Relaxed structures from a DFT study of the reaction O-H* + Ge(OMe)4 → O-Ge(OMe)3* + MeOH (first ligand exchange) on hydroxylated α-Al2O3(0001), with 15.3 bridging OH per nm²

They can include metastable forms, forms that only their symmetry keeps from distorting, and reference structures, such as a clean host or a free molecule. Many lattices were held, and may come from another functional. Learned potentials proposed many of the starting structures, and made any amorphous part.

A slab (49 Al, 4 C, 1 Ge, 33 H and 88 O atoms), relaxed in r2SCAN+rVV10 with the first 35 atoms held:
175
Lattice="12.5758 0 0 -6.2879 10.891 0 0 0 25" pbc="T T F"
Al 0.001 0 6
Al 8.085 1.556 6
Al 3.594 3.112 6
Al -0.897 4.668 6
Al 7.187 6.224 6
Al 2.696 7.78 6
Al -1.796 9.335 6
O 11.002 0.59 6.137
O 1.299 1.069 6.137
O 3.871 1.453 6.137
O 6.511 2.146 6.137
O 9.383 2.625 6.137
O -0.621 3.009 6.137
O 2.019 3.702 6.137
O 4.892 4.181 6.137
O 7.464 4.565 6.137
O -2.472 5.258 6.137
O 0.401 5.737 6.137
O 2.972 6.121 6.137
O 5.612 6.814 6.137
O -4.091 7.293 6.137
O -1.519 7.677 6.137
O 1.121 8.369 6.137
O 3.994 8.848 6.137
O 6.565 9.233 6.137
O -3.37 9.925 6.137
O -0.498 10.404 6.137
O 2.074 10.788 6.137
Al 5.39 1.038 7.002
Al 0.899 2.594 7.002
Al 8.984 4.149 7.002
Al 4.492 5.705 7.002
Al 0.001 7.261 7.002
Al -4.49 8.817 7.002
Al 3.594 10.373 7.002
Al 2.696 0.518 7.278
Al 10.78 2.075 7.28
Al 6.289 3.63 7.277
Al 1.798 5.187 7.279
Al -2.693 6.742 7.279
Al 5.389 8.3 7.28
Al 0.9 9.854 7.279
O 4.278 0.063 8.278
O 6.788 0.56 8.277
O 9.599 0.935 8.278
O -0.215 1.622 8.279
O 2.296 2.113 8.273
O 5.107 2.488 8.275
O 7.867 3.181 8.282
O 10.379 3.672 8.277
O 0.615 4.042 8.275
O 3.378 4.733 8.275
O 5.888 5.227 8.279
O 8.698 5.599 8.28
O -1.114 6.289 8.278
O 1.401 6.781 8.278
O 4.208 7.154 8.279
O 6.971 7.847 8.279
O -3.092 8.337 8.276
O -0.28 8.71 8.277
O 2.48 9.404 8.278
O 4.992 9.896 8.277
O -4.772 10.267 8.278
Al 3.593 3.109 9.138
Al 7.184 6.226 9.146
Al -1.79 9.33 9.149
Al 0.002 -0.001 9.153
Al 8.087 1.556 9.152
Al -0.897 4.666 9.15
Al 2.697 7.782 9.158
Al 5.391 1.032 9.605
Al 0.893 2.59 9.605
Al 8.977 4.154 9.609
Al 4.489 5.708 9.603
Al 0.007 7.259 9.607
Al -4.491 8.82 9.605
Al 3.591 10.377 9.61
O 3.866 1.665 10.448
O 8.362 0.129 10.461
O 11.187 0.485 10.465
O 1.114 0.963 10.463
O 6.69 2.037 10.464
O 9.19 2.527 10.466
O -0.626 3.231 10.459
O 2.203 3.586 10.454
O 4.694 4.073 10.463
O 7.452 4.796 10.469
O -2.289 5.144 10.469
O 0.211 5.625 10.456
O 2.978 6.327 10.467
O 5.796 6.712 10.465
O 8.306 7.187 10.457
O -1.513 7.897 10.461
O 1.315 8.249 10.463
O 3.804 8.744 10.456
O 6.569 9.465 10.457
O -3.179 9.805 10.464
O -0.677 10.294 10.462
Al 2.698 0.498 11.385
Al 10.775 2.076 11.384
Al 6.275 3.632 11.379
Al 1.794 5.177 11.382
Al -2.685 6.738 11.381
Al 5.39 8.33 11.386
Al 0.917 9.844 11.381
Al -0.015 0.031 11.727
Al 8.053 1.59 11.721
Al 3.553 3.087 11.691
Al -0.911 4.684 11.72
Al 7.18 6.262 11.704
Al 2.701 7.776 11.737
Al -1.804 9.349 11.715
O 6.944 0.441 12.61
H 4.829 0.588 12.648
O 9.594 1.123 12.572
O -0.416 1.556 12.629
O 2.44 1.965 12.58
H 0.329 2.185 12.622
O 5.105 2.669 12.55
O 7.632 3.123 12.619
O -2.04 3.559 12.612
O 0.625 4.208 12.561
O 5.967 5.177 12.581
O 8.7 5.764 12.566
O -1.311 6.21 12.628
O 1.563 6.648 12.579
H -0.554 6.825 12.624
O 4.248 7.436 12.622
O 6.782 7.778 12.613
O -2.929 8.214 12.606
H 7.527 8.404 12.642
O -0.266 8.875 12.569
O 2.281 9.313 12.614
O 5.125 9.809 12.577
H 3.049 9.912 12.644
O -4.765 10.42 12.565
O -2.212 10.863 12.626
H 8.382 3.745 12.652
O 3.15 4.576 12.662
H 3.994 5.046 12.696
H 4.663 6.577 12.767
H 7.367 0.151 13.424
H 2.862 1.781 13.426
H -1.616 3.263 13.423
H -2.513 7.92 13.421
H 5.381 9.436 13.424
H 9.753 1.402 13.473
H 5.25 2.835 13.483
H 0.833 4.491 13.46
H 6.213 4.899 13.47
H 8.855 6.044 13.469
H 1.823 6.36 13.462
H -0.108 9.177 13.464
H -4.592 10.71 13.461
H 1.209 2.067 15.024
O 1.638 5.245 15.026
H 5.748 6.815 15.03
O 4.632 5.107 15.196
O 3.18 2.716 15.305
H -0.138 6.198 15.261
H 4.029 7.123 15.252
C 4.858 6.481 15.567
H 2.363 0.891 15.709
C 2.048 1.938 15.719
Ge 3.079 4.436 15.657
C 0.676 5.854 15.905
H 1.114 6.702 16.436
H 0.295 5.137 16.635
H 5.013 6.569 16.648
H 1.727 2.196 16.735
O 2.851 4.632 17.406
H 3.921 2.962 18.082
H 4.835 4.487 18.063
C 3.847 4.045 18.239
H 3.558 4.231 19.276

A slab (49 Al, 3 C, 1 Ge, 29 H and 87 O atoms), relaxed in r2SCAN+rVV10 with the first 35 atoms held:
169
Lattice="12.5758 0 0 -6.2879 10.891 0 0 0 25" pbc="T T F"
Al 0.001 0 6
Al 8.085 1.556 6
Al 3.594 3.112 6
Al -0.897 4.668 6
Al 7.187 6.224 6
Al 2.696 7.78 6
Al -1.796 9.335 6
O 11.002 0.59 6.137
O 1.299 1.069 6.137
O 3.871 1.453 6.137
O 6.511 2.146 6.137
O 9.383 2.625 6.137
O -0.621 3.009 6.137
O 2.019 3.702 6.137
O 4.892 4.181 6.137
O 7.464 4.565 6.137
O -2.472 5.258 6.137
O 0.401 5.737 6.137
O 2.972 6.121 6.137
O 5.612 6.814 6.137
O -4.091 7.293 6.137
O -1.519 7.677 6.137
O 1.121 8.369 6.137
O 3.994 8.848 6.137
O 6.565 9.233 6.137
O -3.37 9.925 6.137
O -0.498 10.404 6.137
O 2.074 10.789 6.137
Al 5.391 1.038 7.002
Al 0.899 2.594 7.002
Al 8.984 4.149 7.002
Al 4.492 5.705 7.002
Al 0.001 7.261 7.002
Al -4.491 8.817 7.002
Al 3.594 10.373 7.002
Al 2.696 0.519 7.279
Al 10.78 2.075 7.279
Al 6.289 3.631 7.279
Al 1.797 5.187 7.279
Al -2.694 6.742 7.278
Al 5.391 8.299 7.279
Al 0.898 9.855 7.278
O 4.276 0.066 8.278
O 6.789 0.558 8.278
O 9.599 0.932 8.28
O -0.215 1.623 8.279
O 2.297 2.115 8.276
O 5.108 2.487 8.277
O 7.87 3.178 8.28
O 10.381 3.671 8.275
O 0.618 4.045 8.279
O 3.377 4.735 8.282
O 5.889 5.226 8.275
O 8.7 5.599 8.277
O -1.112 6.288 8.279
O 1.397 6.782 8.274
O 4.206 7.153 8.28
O 6.97 7.847 8.277
O -3.094 8.339 8.274
O -0.282 8.711 8.276
O 2.479 9.404 8.275
O 4.992 9.896 8.276
O -4.774 10.268 8.277
Al 3.596 3.109 9.149
Al -0.897 4.665 9.149
Al 7.185 6.222 9.147
Al 2.692 7.782 9.14
Al -1.796 9.332 9.149
Al 0.002 0 9.151
Al 8.087 1.554 9.153
Al 5.391 1.035 9.607
Al 0.897 2.596 9.607
Al 8.981 4.149 9.606
Al 4.486 5.706 9.61
Al 0 7.264 9.606
Al -4.494 8.819 9.605
Al 3.594 10.376 9.607
O -1.528 7.896 10.449
O 8.364 0.118 10.466
O 11.188 0.479 10.467
O 1.113 0.966 10.463
O 3.872 1.677 10.459
O 6.699 2.031 10.465
O 9.198 2.52 10.465
O -0.624 3.236 10.454
O 2.208 3.585 10.466
O 4.708 4.075 10.462
O 7.464 4.788 10.46
O -2.285 5.144 10.462
O 0.221 5.64 10.474
O 2.952 6.338 10.468
O 5.802 6.7 10.455
O 8.297 7.187 10.457
O 1.315 8.26 10.456
O 3.812 8.742 10.451
O 6.565 9.459 10.459
O -3.185 9.813 10.462
O -0.686 10.295 10.459
Al 2.697 0.518 11.379
Al 10.783 2.077 11.384
Al 6.294 3.627 11.383
Al 1.8 5.169 11.402
Al -2.701 6.74 11.371
Al 5.402 8.299 11.387
Al 0.897 9.85 11.388
Al 12.555 0.022 11.722
Al 8.066 1.571 11.724
Al 3.579 3.128 11.715
Al -0.912 4.69 11.716
Al 7.163 6.243 11.712
Al 2.701 7.801 11.69
Al -1.817 9.356 11.717
H -0.603 6.887 12.542
O 4.241 7.322 12.508
O -0.275 8.88 12.529
O 6.935 0.44 12.594
H 4.831 0.589 12.642
O 9.609 1.105 12.571
O -0.418 1.549 12.622
O 2.455 2.001 12.612
H 0.337 2.164 12.637
O 5.118 2.657 12.565
O 7.663 3.096 12.626
O -2.034 3.563 12.613
H 8.417 3.713 12.647
O 0.626 4.229 12.554
O 3.184 4.658 12.617
O 6.042 5.111 12.604
H 3.938 5.276 12.612
O 8.707 5.767 12.561
O -1.315 6.227 12.612
O 6.777 7.767 12.619
O -2.944 8.222 12.601
H 7.535 8.378 12.634
O 2.278 9.302 12.631
O 5.142 9.781 12.604
O -4.764 10.437 12.558
O -2.222 10.878 12.621
O 1.587 6.706 12.67
H 3.032 9.921 12.657
H 7.255 0.139 13.448
H 2.872 1.688 13.42
H -1.618 3.276 13.431
H 6.439 4.831 13.433
H -2.554 7.944 13.434
H 5.513 9.462 13.431
H 9.765 1.396 13.47
H 5.293 2.921 13.469
H 0.777 4.423 13.492
H 8.859 6.051 13.463
H 4.335 7.384 13.464
H -0.06 8.863 13.471
H -4.593 10.684 13.466
Ge 1.651 6.748 14.398
H 2.882 3.971 14.95
O 0.455 7.909 15.02
H 3.181 9.294 15.035
O 1.195 5.182 15.098
H -1.248 6.694 15.099
O 3.215 7.205 15.097
C 2.198 4.362 15.71
C -0.697 7.418 15.711
C 3.344 8.475 15.744
H -1.334 8.282 15.919
H 4.364 8.525 16.133
H 1.674 3.539 16.201
H 2.768 4.924 16.455
H 2.639 8.577 16.574
H -0.422 6.942 16.657

A slab (49 Al, 3 C, 1 Ge, 29 H and 87 O atoms), relaxed in r2SCAN+rVV10 with the first 35 atoms held:
169
Lattice="12.5758 0 0 -6.2879 10.891 0 0 0 25" pbc="T T F"
Al 0.001 0 6
Al 8.085 1.556 6
Al 3.594 3.112 6
Al -0.897 4.668 6
Al 7.187 6.224 6
Al 2.696 7.78 6
Al -1.796 9.335 6
O 11.002 0.59 6.137
O 1.299 1.069 6.137
O 3.871 1.453 6.137
O 6.511 2.146 6.137
O 9.383 2.625 6.137
O -0.621 3.009 6.137
O 2.019 3.702 6.137
O 4.892 4.181 6.137
O 7.464 4.565 6.137
O -2.472 5.258 6.137
O 0.401 5.737 6.137
O 2.972 6.121 6.137
O 5.612 6.814 6.137
O -4.091 7.293 6.137
O -1.519 7.677 6.137
O 1.121 8.369 6.137
O 3.994 8.848 6.137
O 6.565 9.233 6.137
O -3.37 9.925 6.137
O -0.498 10.404 6.137
O 2.074 10.789 6.137
Al 5.391 1.038 7.002
Al 0.899 2.594 7.002
Al 8.984 4.149 7.002
Al 4.492 5.705 7.002
Al 0.001 7.261 7.002
Al -4.491 8.817 7.002
Al 3.594 10.373 7.002
Al 2.696 0.519 7.279
Al 10.78 2.075 7.279
Al 6.289 3.631 7.279
Al 1.797 5.186 7.278
Al -2.694 6.743 7.278
Al 5.391 8.299 7.279
Al 0.898 9.855 7.277
O 4.276 0.066 8.278
O 6.788 0.559 8.277
O 9.599 0.932 8.279
O -0.215 1.623 8.278
O 2.297 2.115 8.275
O 5.108 2.488 8.278
O 7.87 3.178 8.28
O 10.38 3.671 8.275
O 0.617 4.045 8.278
O 3.378 4.735 8.281
O 5.889 5.226 8.276
O 8.7 5.599 8.277
O -1.112 6.288 8.278
O 1.398 6.782 8.274
O 4.206 7.153 8.28
O 6.969 7.846 8.278
O -3.095 8.339 8.274
O -0.282 8.711 8.275
O 2.479 9.404 8.274
O 4.992 9.896 8.275
O -4.774 10.268 8.277
Al 3.596 3.109 9.149
Al -0.896 4.665 9.149
Al 7.186 6.222 9.148
Al 2.692 7.782 9.139
Al 0.003 0 9.15
Al 8.086 1.554 9.152
Al -1.796 9.332 9.15
Al 5.389 1.035 9.608
Al 0.898 2.595 9.607
Al 8.982 4.149 9.605
Al 4.486 5.706 9.609
Al -0.001 7.264 9.605
Al -4.493 8.82 9.605
Al 3.593 10.376 9.606
O -1.529 7.896 10.447
O 3.813 8.742 10.449
O 8.363 0.118 10.464
O 11.189 0.479 10.464
O 1.113 0.965 10.462
O 3.873 1.679 10.46
O 6.698 2.032 10.465
O 9.197 2.52 10.465
O -0.624 3.235 10.452
O 2.21 3.588 10.461
O 4.708 4.078 10.464
O 7.465 4.788 10.46
O -2.285 5.143 10.464
O 0.22 5.64 10.472
O 2.955 6.339 10.472
O 5.799 6.699 10.463
O 8.296 7.187 10.457
O 1.316 8.26 10.453
O 6.566 9.46 10.459
O -3.185 9.813 10.463
O -0.685 10.295 10.459
Al 2.699 0.519 11.384
Al 10.783 2.076 11.38
Al 6.294 3.627 11.38
Al 1.797 5.168 11.4
Al -2.7 6.741 11.371
Al 5.401 8.3 11.387
Al 0.897 9.848 11.388
Al 12.556 0.023 11.72
Al 8.066 1.569 11.722
Al 3.577 3.132 11.717
Al -0.912 4.688 11.716
Al 7.165 6.245 11.715
Al 2.698 7.802 11.687
Al -1.816 9.357 11.72
O 0.627 4.223 12.546
H -0.602 6.885 12.541
O 4.235 7.327 12.529
O -0.273 8.879 12.525
O 6.936 0.439 12.595
H 4.828 0.593 12.648
O 9.611 1.1 12.563
O -0.419 1.549 12.621
O 2.448 2.005 12.603
H 0.339 2.163 12.633
O 5.117 2.661 12.567
O 7.668 3.095 12.626
O -2.033 3.561 12.615
H 8.428 3.704 12.644
O 3.175 4.66 12.621
O 6.059 5.104 12.619
H 3.918 5.29 12.611
O 8.71 5.769 12.563
O -1.315 6.226 12.611
O 6.775 7.768 12.619
O -2.94 8.221 12.602
H 7.531 8.382 12.638
O 2.285 9.304 12.626
O 5.141 9.782 12.601
O -4.765 10.439 12.561
O -2.222 10.879 12.621
O 1.58 6.708 12.666
H 3.038 9.922 12.652
H 7.262 0.138 13.447
H 2.839 1.721 13.434
H -1.608 3.253 13.422
H 6.516 4.789 13.406
H -2.543 7.949 13.434
H 5.509 9.479 13.436
H 9.772 1.365 13.469
H 5.273 2.943 13.469
H 0.801 4.404 13.483
H 8.864 6.07 13.459
H 4.309 7.526 13.467
H -0.045 8.835 13.464
H -4.594 10.689 13.469
Ge 1.655 6.75 14.395
H 4.682 5.58 14.724
H -1.084 5.464 15.012
O 0.644 8.085 14.997
O 0.993 5.249 15.075
O 3.234 7.014 15.147
H 2.066 9.594 15.253
C 4.031 5.891 15.546
C -0.279 5.278 15.733
C 1.243 9.111 15.791
H 3.41 5.044 15.851
H 0.462 9.846 16.002
H -0.415 4.299 16.198
H 4.639 6.217 16.393
H -0.31 6.048 16.509
H 1.624 8.712 16.736

A slab (49 Al, 3 C, 1 Ge, 29 H and 87 O atoms), relaxed in r2SCAN+rVV10 with the first 35 atoms held:
169
Lattice="12.5758 0 0 -6.2879 10.891 0 0 0 25" pbc="T T F"
Al 0.001 0 6
Al 8.085 1.556 6
Al 3.594 3.112 6
Al -0.897 4.668 6
Al 7.187 6.224 6
Al 2.696 7.78 6
Al -1.796 9.335 6
O 11.002 0.59 6.137
O 1.299 1.069 6.137
O 3.871 1.453 6.137
O 6.511 2.146 6.137
O 9.383 2.625 6.137
O -0.621 3.009 6.137
O 2.019 3.702 6.137
O 4.892 4.181 6.137
O 7.464 4.565 6.137
O -2.472 5.258 6.137
O 0.401 5.737 6.137
O 2.972 6.121 6.137
O 5.612 6.814 6.137
O -4.091 7.293 6.137
O -1.519 7.677 6.137
O 1.121 8.369 6.137
O 3.994 8.848 6.137
O 6.565 9.233 6.137
O -3.37 9.925 6.137
O -0.498 10.404 6.137
O 2.074 10.789 6.137
Al 5.391 1.038 7.002
Al 0.899 2.594 7.002
Al 8.984 4.149 7.002
Al 4.492 5.705 7.002
Al 0.001 7.261 7.002
Al -4.491 8.817 7.002
Al 3.594 10.373 7.002
Al 2.696 0.519 7.279
Al 10.78 2.075 7.279
Al 6.289 3.631 7.279
Al 1.797 5.186 7.278
Al -2.694 6.743 7.279
Al 5.391 8.299 7.279
Al 0.898 9.855 7.277
O 4.277 0.066 8.279
O 6.788 0.559 8.278
O 9.599 0.933 8.279
O -0.215 1.623 8.278
O 2.297 2.115 8.275
O 5.108 2.488 8.278
O 7.87 3.178 8.28
O 10.38 3.671 8.275
O 0.617 4.045 8.278
O 3.378 4.735 8.281
O 5.889 5.226 8.275
O 8.7 5.599 8.278
O -1.112 6.288 8.279
O 1.398 6.782 8.273
O 4.206 7.153 8.279
O 6.97 7.847 8.278
O -3.095 8.339 8.274
O -0.282 8.711 8.276
O 2.479 9.404 8.274
O 4.992 9.896 8.275
O -4.774 10.268 8.277
Al 3.596 3.109 9.149
Al -0.897 4.665 9.148
Al 7.186 6.223 9.148
Al 2.692 7.782 9.138
Al 0.003 0 9.151
Al 8.086 1.554 9.153
Al -1.796 9.333 9.15
Al 5.39 1.035 9.608
Al 0.898 2.594 9.607
Al 8.981 4.149 9.606
Al 4.486 5.706 9.609
Al -0.001 7.264 9.605
Al -4.493 8.82 9.606
Al 3.593 10.376 9.606
O -1.529 7.896 10.448
O 3.812 8.741 10.448
O 8.363 0.119 10.464
O 11.189 0.479 10.464
O 1.113 0.965 10.463
O 3.872 1.678 10.46
O 6.698 2.032 10.466
O 9.197 2.52 10.466
O -0.624 3.235 10.452
O 2.21 3.587 10.461
O 4.708 4.077 10.464
O 7.464 4.788 10.461
O -2.286 5.143 10.465
O 0.22 5.639 10.471
O 2.953 6.339 10.469
O 5.8 6.7 10.458
O 8.297 7.187 10.458
O 1.315 8.26 10.454
O 6.565 9.459 10.46
O -3.185 9.813 10.464
O -0.685 10.295 10.461
Al 2.699 0.518 11.384
Al 10.784 2.077 11.381
Al 6.294 3.628 11.383
Al 1.798 5.169 11.396
Al -2.701 6.74 11.372
Al 5.4 8.3 11.387
Al 0.898 9.849 11.389
Al 12.555 0.021 11.722
Al 8.067 1.571 11.723
Al 3.578 3.13 11.715
Al -0.911 4.688 11.715
Al 7.163 6.244 11.714
Al 2.697 7.801 11.687
Al -1.816 9.356 11.721
O 0.63 4.222 12.543
H -0.602 6.887 12.539
O 4.235 7.325 12.517
O -0.272 8.878 12.528
O 6.938 0.44 12.598
H 4.83 0.59 12.646
O 9.611 1.104 12.565
O -0.418 1.55 12.621
O 2.449 2.005 12.604
H 0.341 2.161 12.63
O 5.117 2.658 12.564
O 7.664 3.096 12.627
O -2.03 3.561 12.616
H 8.419 3.711 12.649
O 3.179 4.661 12.618
O 6.046 5.109 12.61
H 3.926 5.288 12.601
O 8.707 5.769 12.565
O -1.313 6.226 12.61
O 6.774 7.768 12.62
O -2.94 8.22 12.604
H 7.53 8.382 12.639
O 2.284 9.304 12.626
O 5.139 9.782 12.6
O -4.765 10.439 12.562
O -2.222 10.878 12.621
O 1.577 6.705 12.665
H 3.042 9.917 12.652
H 7.271 0.136 13.446
H 2.842 1.718 13.433
H -1.606 3.251 13.422
H 6.462 4.818 13.427
H -2.538 7.946 13.434
H 5.499 9.471 13.436
H 9.773 1.366 13.472
H 5.291 2.916 13.469
H 0.814 4.385 13.48
H 8.854 6.075 13.461
H 4.317 7.451 13.467
H -0.042 8.841 13.466
H -4.595 10.689 13.47
Ge 1.657 6.728 14.393
H 4.022 5.015 14.915
H -1.073 5.459 14.945
O 0.658 8.068 15.006
O 1.001 5.229 15.085
O 3.262 6.956 15.108
H 2.1 9.554 15.284
C -0.299 5.243 15.689
C 3.944 5.82 15.652
C 1.274 9.071 15.817
H 4.945 6.159 15.93
H 0.503 9.812 16.045
H -0.457 4.247 16.111
H 3.43 5.443 16.541
H -0.356 5.983 16.492
H 1.654 8.652 16.753

A slab (49 Al, 3 C, 1 Ge, 29 H and 87 O atoms), relaxed in r2SCAN+rVV10 with the first 35 atoms held:
169
Lattice="12.5758 0 0 -6.2879 10.891 0 0 0 25" pbc="T T F"
Al 0.001 0 6
Al 8.085 1.556 6
Al 3.594 3.112 6
Al -0.897 4.668 6
Al 7.187 6.224 6
Al 2.696 7.78 6
Al -1.796 9.335 6
O 11.002 0.59 6.137
O 1.299 1.069 6.137
O 3.871 1.453 6.137
O 6.511 2.146 6.137
O 9.383 2.625 6.137
O -0.621 3.009 6.137
O 2.019 3.702 6.137
O 4.892 4.181 6.137
O 7.464 4.565 6.137
O -2.472 5.258 6.137
O 0.401 5.737 6.137
O 2.972 6.121 6.137
O 5.612 6.814 6.137
O -4.091 7.293 6.137
O -1.519 7.677 6.137
O 1.121 8.369 6.137
O 3.994 8.848 6.137
O 6.565 9.233 6.137
O -3.37 9.925 6.137
O -0.498 10.404 6.137
O 2.074 10.788 6.137
Al 5.39 1.038 7.002
Al 0.899 2.594 7.002
Al 8.984 4.149 7.002
Al 4.492 5.705 7.002
Al 0.001 7.261 7.002
Al -4.49 8.817 7.002
Al 3.594 10.373 7.002
Al 2.696 0.519 7.279
Al 10.78 2.075 7.28
Al 6.289 3.631 7.278
Al 1.798 5.187 7.279
Al -2.694 6.742 7.279
Al 5.391 8.299 7.279
Al 0.898 9.855 7.278
O 4.276 0.066 8.279
O 6.789 0.559 8.278
O 9.599 0.932 8.279
O -0.215 1.623 8.279
O 2.297 2.116 8.276
O 5.108 2.488 8.277
O 7.87 3.178 8.28
O 10.381 3.671 8.276
O 0.617 4.045 8.279
O 3.377 4.735 8.281
O 5.889 5.226 8.274
O 8.7 5.599 8.277
O -1.112 6.288 8.279
O 1.398 6.782 8.274
O 4.206 7.153 8.28
O 6.97 7.847 8.277
O -3.094 8.339 8.274
O -0.282 8.711 8.276
O 2.48 9.404 8.275
O 4.992 9.896 8.276
O -4.774 10.268 8.277
Al 3.596 3.11 9.149
Al -0.896 4.666 9.149
Al 7.186 6.222 9.147
Al 2.692 7.782 9.14
Al -1.795 9.333 9.149
Al 0.003 0 9.151
Al 8.086 1.555 9.153
Al 5.39 1.036 9.607
Al 0.897 2.595 9.608
Al 8.982 4.149 9.606
Al 4.486 5.707 9.609
Al 0 7.264 9.606
Al -4.493 8.82 9.605
Al 3.593 10.376 9.607
O -1.529 7.897 10.448
O 8.363 0.118 10.466
O 11.188 0.479 10.467
O 1.113 0.967 10.463
O 3.872 1.678 10.46
O 6.699 2.032 10.465
O 9.198 2.52 10.466
O -0.624 3.236 10.454
O 2.208 3.586 10.465
O 4.708 4.076 10.461
O 7.465 4.788 10.46
O -2.285 5.144 10.463
O 0.221 5.64 10.472
O 2.952 6.339 10.466
O 5.803 6.701 10.455
O 8.297 7.187 10.457
O 1.314 8.261 10.456
O 3.813 8.743 10.452
O 6.566 9.46 10.46
O -3.187 9.814 10.463
O -0.686 10.295 10.459
Al 2.697 0.52 11.381
Al 10.783 2.077 11.384
Al 6.295 3.629 11.382
Al 1.799 5.17 11.401
Al -2.701 6.74 11.371
Al 5.402 8.299 11.388
Al 0.896 9.849 11.389
Al 12.555 0.022 11.722
Al 8.066 1.571 11.724
Al 3.579 3.13 11.714
Al -0.913 4.69 11.716
Al 7.164 6.244 11.713
Al 2.701 7.802 11.69
Al -1.819 9.357 11.717
H -0.603 6.887 12.543
O 4.24 7.32 12.51
O -0.277 8.882 12.528
O 6.934 0.44 12.595
H 4.834 0.588 12.641
O 9.609 1.104 12.571
O -0.418 1.549 12.622
O 2.456 2.004 12.614
H 0.336 2.165 12.639
O 5.119 2.658 12.564
O 7.664 3.096 12.626
O -2.034 3.562 12.613
H 8.418 3.712 12.648
O 0.626 4.23 12.553
O 3.185 4.661 12.614
O 6.043 5.111 12.603
H 3.936 5.282 12.611
O 8.707 5.768 12.561
O -1.315 6.227 12.611
O 6.777 7.768 12.62
O -2.945 8.222 12.601
H 7.535 8.378 12.638
O 2.277 9.302 12.632
O 5.143 9.78 12.605
O -4.765 10.441 12.563
O -2.221 10.88 12.621
O 1.584 6.708 12.667
H 3.029 9.924 12.658
H 7.252 0.139 13.45
H 2.878 1.691 13.42
H -1.619 3.274 13.431
H 6.441 4.829 13.432
H -2.554 7.944 13.434
H 5.52 9.459 13.43
H 9.766 1.391 13.471
H 5.297 2.918 13.468
H 0.778 4.422 13.491
H 8.859 6.052 13.463
H 4.332 7.394 13.465
H -0.069 8.859 13.471
H -4.605 10.708 13.469
Ge 1.64 6.751 14.395
H 2.895 3.977 14.915
O 0.427 7.895 15.015
H 3.213 9.319 15.035
O 1.204 5.178 15.094
H -1.261 6.662 15.116
O 3.196 7.231 15.096
C 2.22 4.359 15.687
C -0.712 7.393 15.719
C 3.307 8.498 15.753
H -1.355 8.252 15.932
H 1.707 3.529 16.179
H 4.298 8.525 16.214
H 2.795 4.92 16.429
H 2.547 8.617 16.53
H -0.421 6.925 16.664
